DFT results

cubic MnTiF6 (manganese fluorotitanate) [Fm-3m] by r2SCAN+U => ΔEf -3.4 eV/atom
LiAgO2 [Imm2] by r2SCAN meta-GGA => mean atomic volume 12 Å3/atom
AlB2-type gadolinium diboride by DFT (PBE) => mean atomic volume 12 Å3/atom
Li4ZnIrO6 [C2] by r2SCAN meta-GGA => ΔEf -1.7 eV/atom
tetragonal CuPN2 [I-42d] by derived from r2SCAN and from AFQMC on cohesion (with the RPA's size correction) => AFQMC cohesive energy density 0.470 eV/Å³
cubic Ba3Mg3Sb4 [I-43d] by r2SCAN+rVV10 => theoretical VBM–CBM gap 0.7 eV
cubic Ra2LaSbO6 [Fm-3m] by HSE06 hybrid DFT => theoretical min. direct gap 5.47 eV
SrLa2Ga2O7 [I4/mmm] by PBE0 => theoretical min. direct gap 3.54 eV, ρ_calc 6.31 g/cc, energy above the convex hull of competing phases 111 meV per atom
Nb3MnP4 [P-3m1] by r2SCAN meta-GGA => magnetic moment per atom 0.0 Bohr magnetons per atom
Rb3CuC4 [I-4m2] by r2SCAN meta-GGA => magnetic moment per atom 0.0 Bohr magnetons per atom
orthorhombic MnCoB4 [Pmn2_1] by r2SCAN+rVV10 => ΔEf -0.2 eV/atom
Ca2YCu3Ge3 [P-62m] by DFT (PBE) => theoretical VBM–CBM gap 0.0 eV
tetragonal Cs3K2Ni3F11 [P4mm] by r2SCAN+U => theoretical min. direct gap 4.78 eV
monoclinic Ti9O [C2/m] by DFT (PBE) => mean atomic volume 16 Å3/atom
rhombohedral MgB2N2 [R-3m] by r2SCAN meta-GGA => ρ_calc 3.40 g/cc, energy of cohesion 5.43 eV/atom
orthorhombic SrBeNCl [Cmce] by HSE06 hybrid DFT => theoretical VBM–CBM gap 3.0 eV
rhombohedral As3NS3 [R3m] by r2SCAN+D4 => mean atomic volume 23 Å3/atom
monoclinic NiTeO4 [P2/c] by r2SCAN meta-GGA => magnetic moment per atom 0.0 Bohr magnetons per atom
rhombohedral TlLa2CuO6 [R-3] by r2SCAN meta-GGA => ΔEf -2.2 eV/atom
tetragonal NbZnGa2 [I4/mmm] by r2SCAN meta-GGA => ΔEf -0.2 eV/atom
Be3H4Cl2 [P1] by HSE06 hybrid DFT => magnetic moment per atom 0.0 Bohr magnetons per atom
monoclinic LaCuZnP2 [P2_1/c] by DFT (PBE) => ρ_calc 5.63 g/cc, energy above the convex hull of competing phases -38 meV per atom, energy of cohesion 3.97 eV/atom
orthorhombic Cs2V2HF5 [Amm2], element: V by r2SCAN+U+V (U and V by linear response) => maximum local magnetic moment (r2SCAN+U+V) 2.07 μ_B
monoclinic Co2Ga2S5 [C2], element: Co by r2SCAN+U+V (U and V by linear response) => maximum local magnetic moment (r2SCAN+U+V) 2.57 μ_B